Computed values

According to r²SCAN+rVV10, wurtzite Zn$_{0.67}$Mg$_{0.33}$O with 4.17% of the anions replaced by Se (fully relaxed Zn$_{32}$Mg$_{16}$O$_{46}$Se$_2$ supercell, one special quasi-random structure) has a mean BEC of Se perpendicular to c of -1.31 e and a mean Born dynamical charge of Se along [0001] or [001] (c axis) of -1.46 e.